When Mg2ZnP2 (P3m1) is calculated with r2SCAN, the c_v at 298 K is 0.639 kJ/(kg K).
We ran r2SCAN on Ca₃MgO₄ (#65) and found that its c_v at 298 K is 0.790 kJ/(kg K).
When monoclinic Bi₄Ti₃O₁₂ is calculated with r2SCAN, the c_v at 298 K is 0.324 kJ/(kg K).
We ran r2SCAN on Sc₃BO₆ (#36) and found that its c_v at 298 K is 0.701 kJ/(kg K).
We ran r2SCAN on CaAl2Ge2O8 (P-3) and found that its c_v at 298 K is 0.611 kJ/(kg K).
When LiCu₂BP₂O₈(OH)₂ (#15) is calculated with r2SCAN, the c_v at 298 K is 0.730 kJ/(kg K).
When α-Sr₂VO₄ is calculated with r²SCAN+U, the c_v at 298 K is 0.492 kJ/(kg K).
When SrFe₃(PO₄)₃ (#74) is calculated with r²SCAN+U, the c_v at 298 K is 0.592 kJ/(kg K).
When Al₂GeO₅ (#63) is calculated with r2SCAN, the c_v at 298 K is 0.642 kJ/(kg K).
We ran r²SCAN+rVV10 on brannerite-type MgV₂O₆ (#12) and found that its c_v at 298 K is 0.715 kJ/(kg K).
When KSmPdO3 (C2/m) is calculated with r2SCAN, the c_v at 298 K is 0.368 kJ/(kg K).
When BaCaTi2O6 (Amm2) is calculated with r2SCAN, the c_v at 298 K is 0.531 kJ/(kg K).
When Ag₃SbSe₄ (#31) is calculated with r²SCAN+rVV10, the c_v at 298 K is 0.253 kJ/(kg K).
We ran r²SCAN+U on BiMn₃(BO₃)₄ (#5) and found that its c_v at 298 K is 0.521 kJ/(kg K).
When NO₃Br (#19) is calculated with r²SCAN+rVV10, the c_v at 298 K is 0.582 kJ/(kg K).
When Sc₂O₂S (#164) is calculated with r2SCAN, the c_v at 298 K is 0.648 kJ/(kg K).